Calculated properties

triclinic CuTaVO₆ [P1] | WC (remark: not the ground state; doubtful: it includes the strain energy of another functional's geometry) | enthalpy of mixing ΔH_mix from the P1̄ end members CuV₂O₆ and CuTa₂O₆: 3.943 meV atom⁻¹